A sheet of SnGeSSe (space group Pmc2_1) (1-layer) was studied in rev-vdW-DF2 (remark: doubtful), where its cleavage energy equals 0.5 J m⁻². Within PBEsol, a Bi2O2S(101) slab (space group I4/mmm) (film thickness 3.6 Å) is found to have an E_surf of 0.4 J m⁻². Within RPBE, a GeSn2N4(010) slab (space group P2_1/m) (film thickness 6.6 Å) is found to have a valence band maximum below the vacuum level of 5.5 eV. Within PBE+U, a CrF2(010) slab (space group P2_1/c) (film thickness 11.6 Å) is found to have an electron affinity (EA) of 4.0 eV. An Al_Si center (site 2 of 2) in Si3CO8 (space group C2) (1 of 12 replaced) was studied in PBEsol, where its energy of substitution equals 2.2 eV. MnInV2O8 (space group C2/m) was studied in r2SCAN (remark: doubtful: the run may have ended in a false, metastable or unconverged electronic or spin state), where its magnetization M equals 0.2 μB per atom. Within PBE, Pb3Ge8Si3 (space group Cm) is found to have a formation energy of 0.2 eV per atom. Within r2SCAN, In5PAs4 (space group Cm) is found to have an a of 7.431 Å, a cell parameter along the b axis of 4.291 Å and a unit cell dimension c of 17.69 Å. A sheet of CoCrS2Br2 (space group Pmm2) (1-layer) was studied in LDA, where its highest spin magnetic moment among all atomic sites equals 2.743 Bohr magnetons. Within PBE, a TiMoNi4(110) slab (space group C2/m) (film thickness 5.0 Å) is found to have a work function of 3.8 eV. a Sr2CuO3(001) slab (space group Immm) (film thickness 18.8 Å) was studied in PBEsol, where its mean distance to the closest neighbouring atom equals 2.122 Å, its film thickness t from the outermost nuclear positions equals 16.36 Å and its closest atom–atom distance equals 1.919 Å. Within PBE, SnSb (space group P6_3/mmc) is found to have an electronic density of states near the Fermi level (within about 0.4 eV) of 0.475 states/eV per atom. ScInAl2O6 (space group R3) was studied in r2SCAN, where its longitudinal wave velocity of the polycrystalline aggregate equals 8.089 km/s, its polycrystalline shear wave velocity equals 4.580 km/s and its Debye temperature from elastic constants equals 704.5 K. orthorhombic Ti3Sn was studied in PBE (remark: doubtful: it includes the strain energy of another functional's geometry), where its formation energy equals -0.3 eV per atom. A N_S center in rock-salt SrS (1 of 27 replaced) was studied in r2SCAN (remark: doubtful), where its highest spin magnetic moment among all atomic sites equals 0.874 Bohr magnetons. Within RPBE, a TaNbC2(11-20) slab (space group R-3m) (film thickness 9.5 Å) is found to have an electronic density of states near the Fermi level (within about 0.2 eV) of 0.381 states/eV per atom.